We ran r2SCAN on the 99Ru Mössbauer spectrum of Zr3Ru2Rh [P4/mmm] and found that its ruthenium isomer shift referenced to metallic ruthenium is -0.06 mm/s and its Mössbauer quadrupole coupling of ruthenium is 0.02 mm/s.